Calculated properties

CuPbSF (space group P4/nmm)
functional: r²SCAN
volume per atom: 17.1 Å³/atom

CmAsS (space group P21/m)
functional: r²SCAN
volume per atom: 21.9 Å³/atom

Ca3C3Se (space group P-6m2)
functional: r²SCAN
volume per atom: 19.0 Å³/atom

ZnCuTe2 (space group I-42d)
functional: r2SCAN+rVV10
volume per atom: 26.2 Å³/atom

LaAg3Zn (space group I4mm)
functional: r²SCAN
volume per atom: 21.6 Å³/atom

AlAg3Ca4 (space group Pmm2)
functional: r²SCAN
volume per atom: 27.1 Å³/atom

IrY7Se5 (space group Cmc2_1)
functional: r2SCAN+rVV10
volume per atom: 24.6 Å³/atom

Zr4InGe (space group P4/mcc)
functional: r²SCAN
volume per atom: 21.5 Å³/atom